Simulation summary

intermetallic Sr2Ag6Al3Ga in P-6m2 by HSE06 → bulk modulus K 65 GPa
intermetallic NbPd4 in I4/m by HSE06 → bulk modulus K 202 GPa